Computed values

[B3LYP-D4/C-PCM] the aqueous cleavage of the Ta-O bond of TaO(OH)2-OTaO(OH)2 (a cluster model of Ta2O5) by OH⁻, 4 further explicit waters, etchant at 1 mol/L, hydrolysis (remark: this method missed its lab check; the metal has fewer neighbors than in many solids, so may react far more easily than its film; the metal may hold too few waters; ωB97M-V's barriers on metals are below measured ones; forms with a further bridge, which can be much lower, were left out): Gibbs free energy increase at 25 °C between the two points that define the ωB97M-V barrier = 55.9 kJ mol⁻¹
[DFT (r2SCAN)] hexagonal Ru (ruthenium metal) [No. 194], suspended (11-20)-oriented film, 0.68 nm in thickness,, 5-atomic-layer slab, ordered O adsorption on the top side at a coverage of 5 × 10¹⁴ atoms/cm², conduction along [0001] at 300 K (remark: not checked against measurements; magnetic here, unlike the bulk, perhaps spuriously; functionals differ widely on its moments): ballistic electrical conductance per unit transverse length = 7.13 G₀/nm, ballistic conductance per unit cross-sectional area = 0.815 ×10¹⁵ S/m², ratio of ballistic conductance per cross-sectional area to that of the bulk = 0.485, conductivity normalised by its bulk value at the same constant τ = 0.205, G↑/(G↑ + G↓) in the ballistic limit (↑ = majority spin) = 50 %, ballistic conductance ratio G/G_clean (same crystallographic direction) = 0.735
[DFT (r2SCAN)] amorphous In-Ga-Zn oxide (In:Ga:Zn = 2:3:1), O atom (bonded to 3 In and 1 Ga; to 2 In and 1 Ga without the defect; 3.74 Å from the defect) at an O vacancy (charge 0; the missing O was bonded to 2 In, 1 Ga and 1 Zn; nearest metals Zn at 1.6 Å, Ga at 1.7 Å, In at 2.4 Å, In at 2.6 Å and In at 3.5 Å) (remark: such values missed their lab check; a learned potential made the glass): ¹⁷O NMR quadrupolar coupling parameter C_Q = 3.94 MHz, asymmetry ηQ of the quadrupole coupling tensor = 0.62
[TASK] nitrogen on the oxygen site near the interface of a-Al2O3 on a-InGaZn4O7, 5.2 Å from interface 1 in a-Al2O3, coordinated by 3 Al (remark: one site in one model; a metastable level in HSE06; the same calculation in HSE06 missed its lab check): +1/0 trap level above the valence band edge of amorphous InGaZn4O7 = 0.95 eV, 0/-1 trap level above the valence band edge of amorphous InGaZn4O7 = 1.20 eV
[DD-PBE0 on HSE06 geometries] bixbyite yttrium(III) oxide, N_O-Ge_Y associate, charge -1, spin 1/2, on the Y site with 6 O at a mean 2.28 Å, about C1 symmetry, nucleus: Y with 5 O at 2.24 to 2.35 Å and 1 N at 2.30 Å, 3.64 Å from the atom with the most spin (remark: this charge is never the stable one): spin-up minus spin-down electron count in the atom's Voronoi cell = 0.016 electrons
[RPBE//rev-vdW-DF2] Al(CH3)2Cl* → Al(CH3)Cl* + CH3* step on a mixed Al/Rh-terminated RhAl(110) slab carrying 11.9 co-adsorbed F per nm², surface cell area 1.01 nm² (remark: the surface itself rearranges; the layer rearranges into a higher form than its reference, and a lower one may exist; an adsorbed state may be short-lived; it may split as it lands; the layer has a lower arrangement that the search missed; the saddle has no imaginary mode on a rigid slab; may include a further rebuilding of the surface): Ea from the adsorbed reactant = 0.00 eV
[TASK] interstitial F near the Si4O5N2/Si(001) interface, d = 0.6 Å from interface 2 into a-Si4O5N2, bonding: 1 Si (q = +1), 1 Si (q = -1) (remark: one site in one model; includes a wider rearrangement of the stack; its rebonding leaves an atom further out short of a bond; the defect moves or rebonds away from this site; the same calculation in HSE06 missed its lab check): effective correlation energy U for defect charge q = 0 = 0.74 eV
[rev-vdW-DF2 with spin-orbit coupling] AbC BcA stacking configuration of parallel bilayer CaI2, bottom-up stacking notation, uppercase anions (remark: not checked against measurements): energy of the valence band top at the Gamma point measured from the vacuum level above = -6.420 eV, projected weight of the highest-energy valence band state on layer 1 from the bottom = 50 %, projected weight of the highest-energy valence band state on layer 2 from the bottom = 50 %, M-valley conduction band edge Ec relative to the vacuum level on the upper side = -3.118 eV, proportion of the conduction-band-edge state localised in layer 1 from the bottom = 50 %, proportion of the conduction-band-edge state localised in layer 2 from the bottom = 50 %
[r2SCAN+rVV10] ClF3 on chlorinated monoclinic HfO2(-111) with 2.3 singly coordinated (terminal) and 6.9 bridging Cl per nm², molecularly adsorbed at 0.76 per nm² (remark: partly dissociated, with a bond stretched by over 18%; at best metastable, as a reacted form is lower in r2SCAN+rVV10): Bader charge on the adsorbate (net, positive for electron loss) = -0.27 e, change in vacuum level on adsorption = -0.17 eV
[DD-RSH-CAM] cubic ceria, Ce-site Pb: highest stable charge q = 4 e, q_min (lowest stable charge state) = -2 e
[r2SCAN on r2SCAN+rVV10 geometries] GaN(10-10) (clean surface), C atom (in C5HF6O2; bonded to 3 F and C; C-F 1.31 to 1.47 Å, C-C 1.50 Å) of reacted hexafluoroacetylacetone (enol) (split into C5HF6O2 (on Ga and N) and H (on N)), adsorption density 1.01 nm⁻² (remark: other products may be lower): C Bader charge (ground state) = 1.71 e
[hybrid DFT (HSE06)] HfZrO4 [Pc], Al on Hf's site next to F on O's site, polar orthorhombic phase, Hf and Zr in alternate (001) planes, charge -1, spin 1/2, on the O site with 2 Hf and 1 Zr at a mean 2.11 Å, about C1 symmetry, nucleus: Zr with 7 O at 2.04 to 2.30 Å, 3.55 Å from the atom with the most spin: spin-up minus spin-down electron count in the atom's Voronoi cell = 0.006 electrons, net s-electron spin within the atom's projector augmented-wave sphere = 0.002 electrons, d contribution to the site's PAW-sphere spin magnetisation = 0.005 electrons
[ωB97X-D3(BJ)] gas-phase oxygen transfer NbHCp2 + N2O → NbH(O)Cp2 + N2: entropy change from separated reactants to the transition state on the singlet potential energy surface at 298 K and 1 bar = -166.4 J/(mol K), ZPVE term in the enthalpy barrier for the singlet channel with respect to infinitely separated reactants = 3.5 kJ mol⁻¹
[r2SCAN ΔSCF on r2SCAN+rVV10 geometries] hydroxylated hexagonal La2O3(0001), with 10.0 OH per nm², surface O atom (bonded to 2 La, and to Al of the adsorbate; accepting an H bond from O; 0.4 Å below the adsorbate-free surface's top heavy atom) beside the adsorbed product of the step O-H* + O-AlMe2* → (O)2AlMe* + CH4 (earlier: AlMe3 monomer binds at O-H and loses Me as CH4), coverage 0.83 per nm² (remark: its lab check passed, but had no case like this; one of several forms of this termination; the surface is metastable, as it has a lower form; the substrate's O line converged slowly; the product may have lower forms): O 1s core-level shift excluding final-state screening, relative to the same line of the substrate = -0.07 eV
[r2SCAN on HSE06 geometries] monoclinic zirconium oxide [No. 14], Ta_Zr-Sc_Zr associate, charge +1, spin 1/2, about C1 symmetry, nucleus: Sc with 7 O at 2.06 to 2.27 Å, part of the defect, 2.14 Å from the atom with the most spin (remark: not checked against measurements): CQ(⁴⁵Sc) = -6.06 MHz
[hybrid DFT (HSE06)] AlN (aluminium nitride), Vac_Al-Si_Al associate, charge +1, spin 3/2, about C1 symmetry, nucleus: Al with 4 N at 1.87 to 1.89 Å, 1.87 Å from the atom with the most spin (remark: the ground state is unsure; the sign means little, as η is near 1): quadrupole coupling constant CQ(²⁷Al) = -2.76 MHz, asymmetry of the EFG tensor = 0.90
[r2SCAN+rVV10] initially bare In0.5Ga0.5As(110), after adsorbing 5.5 Cl per nm², 1.46 nm² cell (remark: a rebuilt layer, which a real surface needn't reach; the alloy is an ordered stand-in): mean Bader charge before modification of surface In bonded to 1 Cl of the added atoms = 0.77 e, mean net atomic charge (Bader) after modification, surface In with 1 added Cl neighbors = 0.98 e, mean d(In–As) of intact back bonds, pre-modification, surface In receiving 1 added Cl = 2.624 angstrom, ⟨d(In–As)⟩ of the intact back bonds after modification for surface In bonded to 1 of the added Cl atoms = 2.612 angstrom
[LDA on r2SCAN+rVV10 geometries] slab model of the tetragonal Hf0.5Zr0.5O2 (101) surface (P42/nmc, free-standing, 6 cation layers), indexed on a 3.6 × 3.6 × 5.2 Å cell, Hf and Zr in alternate planes, with 2 H2O taken up on each face, doped with 1 Ti for Hf per 45 Å² cell, dopants in the outermost cation layer at the face with the higher vacuum level before doping (remark: the same calculation in r2SCAN+rVV10 missed its lab check; the doped film is only metastable with the dopants in the middle): Ti segregation energy relative to the film centre (negative if favourable) = -0.168 eV per Ti
[HSE06 ΔSCF on r2SCAN geometries] amorphous InZnO_x (In/Zn = 5/1), O atom (of those within 4 Å) whose 1s level changes most at an O vacancy holding one H (charge +1) (remark: not checked against measurements; a learned potential made the glass; without the cell's charged background, about 0.2 eV higher per unit of positive charge; some sites include a lasting rearrangement of the glass): mean O 1s binding energy of 21 sites minus that of all O atoms in the defect-free film = 0.19 eV, XPS binding-energy shift of O 1s from the oxygen average in the defect-free film (lowest value among 21 sites) = -0.30 eV, highest of 21 site-resolved oxygen 1s binding-energy shifts, with the oxygen mean in the defect-free film taken as zero = 0.73 eV, chemical shift of the O 1s binding energy with respect to its average in the defect-free film, averaged over the 8 O atoms bound to 3 In and 1 Zn = 0.36 eV, O 1s ⟨ΔEb⟩ over the 9 sites with bonds to 4 In (zero at the mean O binding energy of the film without defects) = 0.06 eV
[RPBE] Ga dangling bond backed by two As atoms and one O atom near the Al2O3 interface with the cation-terminated (001) face of In0.5Ga0.5As, 0.5 Å into the In0.5Ga0.5As from interface 2, the lower cation-terminated (001) face of In0.5Ga0.5As against Al2O3, total charge 0, reaction: Ga-F + H2O → Ga-OH + HF (remark: one path at one site in one model; an end point may not be fully relaxed; the path dips below its end; not checked against measurements): energy of the final configuration relative to an isolated uncharged passivated centre and one H2O molecule in vacuum = 0.73 eV
[r2SCAN + transition-state theory with a kT/h prefactor] a Si dangling bond (backed by three C) near the interface of SiO2 on the polar faces of 4H-SiC, 0.8 Å into the 4H-SiC from interface 1, the Si face, (0001), of 4H-SiC against SiO2, total charge 0, reaction: Si• + H2S → Si-SH + H (remark: one path at one site in one model; more than one step, with one saddle converged; not checked against measurements): log10 of the ZPE-corrected forward rate constant in s⁻¹ at 125 °C = -4.7, log10 of the ZPE-corrected forward rate constant in s⁻¹ at 400 °C = 2.7
[ωB97X-D3(BJ)] gas-phase protolysis Al(CH3CH(CH3)O)(CH3)2 + CH3C(O)OH → Al(CH3CH(CH3)O)(CH3C(O)O)(CH3) + CH4: interatomic distance R(Al-O) of the newly created bond in the first product = 1.92 angstrom, Mayer bond order of the new Al-O bond in the first product = 1.24, q_Al (Hirshfeld, product 1) = 0.57 e, H-C bond length in the second product (bond formed by the reaction) = 1.10 angstrom, H–C Mayer bond order in the second product (new bond) = 1.00
[DFT (PBEsol)] cubic Mo (molybdenum) [No. 229], vanadium atoms randomly occupying molybdenum lattice sites, N_defects/N_sites = 6.0/100: d_min(V–V) = 2.68 angstrom, minimum V–Mo nearest-neighbor distance = 2.65 angstrom, d_min(Mo–Mo) = 2.65 angstrom
[hybrid DFT (HSE06)] tetragonal SrTiO3 [I4/mcm], Ir on Ti's site, net spin 1 μB at charge 0 and 0 μB at charge -1 (remark: depends on the cell's size; may include a distortion of the host itself; such energies were too low in their lab check): vertical optical emission energy, conduction band to defect, charge 0 before capture = 0.68 eV, E_opt (vertical), electron photoionization to the conduction band from charge -1 = 2.28 eV, photon energy of vertical emission on hole capture at charge -1, if radiative = 1.08 eV, vertical absorption energy for exciting a valence band electron to the defect at charge 0 = 2.68 eV